DFT results

A neutral Hf vacancy (site 2 of 2) in Hf2GeSiO8 in I-4m2 (48-atom cell) was studied in DFT-PBEsol, where its average outward breathing displacement of the defect's nearest neighbours equals 0.119 Å and its largest displacement of a host atom equals 0.309 Å.
A neutral arsenic vacancy ($\mathrm{V_{As}}$) in BaAg$_2$As$_2$ in No. 139 (cell size N$_{atoms}$ = 25) was studied in DFT-PBE, where its average outward breathing displacement of the defect's nearest neighbours equals -0.148 Å and its largest displacement of a host atom equals 0.209 Å.
A neutral molybdenum-on-nickel antisite ($\mathrm{Mo_{Ni}}$) in MoPtNi in No. 44 (cell size N$_{atoms}$ = 27) was studied in DFT-PBEsol, where its average outward breathing displacement of the defect's nearest neighbours equals 0.016 Å and its largest displacement of a host atom equals 0.047 Å.
A neutral Al-on-Sb antisite in InAlNSb in P3m1 (36-atom cell) was studied in DFT-PBEsol, where its average outward breathing displacement of the defect's nearest neighbours equals -0.105 Å and its largest displacement of a host atom equals 0.217 Å.
A neutral germanium vacancy ($\mathrm{V_{Ge}}$) (site 10 of 15) in ordered Ge$_{0.9375}$Si$_{0.0625}$ in No. 156 (cell size N$_{atoms}$ = 48) was studied in DFT-PBE, where its average outward breathing displacement of the defect's nearest neighbours equals -0.363 Å and its largest displacement of a host atom equals 0.376 Å.
A neutral Te-on-Sb antisite (site 2 of 2) in GeSb2SeTe3 in R3m (28-atom cell) was studied in DFT-PBE, where its average outward breathing displacement of the defect's nearest neighbours equals 0.024 Å and its largest displacement of a host atom equals 0.078 Å.
Within DFT-PBE, a neutral Si vacancy (site 1 of 3) in Sn2Si3Ge5 in Cm (30-atom cell) is found to have an average outward breathing displacement of the defect's nearest neighbours of -0.531 Å and a largest displacement of a host atom of 2.001 Å.
Within DFT-PBEsol, a neutral niobium vacancy ($\mathrm{V_{Nb}}$) in NbCu$_2$ in No. 227 (cell size N$_{atoms}$ = 24) is found to have an average outward breathing displacement of the defect's nearest neighbours of -0.012 Å and a largest displacement of a host atom of 0.067 Å.
A neutral gallium vacancy ($\mathrm{V_{Ga}}$) (site 2 of 2) in InGa$_2$Al$_2$As$_5$ in No. 8 (cell size N$_{atoms}$ = 30) was studied in DFT-PBEsol, where its average outward breathing displacement of the defect's nearest neighbours equals -0.245 Å and its largest displacement of a host atom equals 0.279 Å.
Within DFT-PBE, a neutral Co vacancy in CoPd in R-3m (32-atom cell) is found to have an average outward breathing displacement of the defect's nearest neighbours of 0.018 Å and a largest displacement of a host atom of 0.090 Å.
Within r²SCAN+rVV10, a neutral W-on-Se antisite (site 3 of 3) in WMoSe3Te in P3m1 (24-atom cell) is found to have an average outward breathing displacement of the defect's nearest neighbours of -0.143 Å and a largest displacement of a host atom of 0.143 Å.
A neutral carbon-on-silicon antisite ($\mathrm{C_{Si}}$) in β-SiC (cell size N$_{atoms}$ = 54) was studied in DFT-r2SCAN, where its average outward breathing displacement of the defect's nearest neighbours equals -0.183 Å and its largest displacement of a host atom equals 0.183 Å.